DFT results

| compound | system | functional | remark | d_O-Ga [Å] | interatomic distance of the O-Hf bond (substrate to adsorbate) [Å] |
|---|---|---|---|---|---|
| clean β-Ga2O3(010) surface | surface O atom (bonded to Ga, and to Hf of the adsorbate; 0.8 Å above the adsorbate-free surface's top heavy atom) beside the adsorbed product of the step Hf(NMe2)4 → Hf(NMe2)3* + NMe2*, surface coverage 0.73 nm⁻² | r2SCAN+rVV10 | the surface is metastable, as it has a lower form; the product may have lower forms | 1.84 | 1.89 |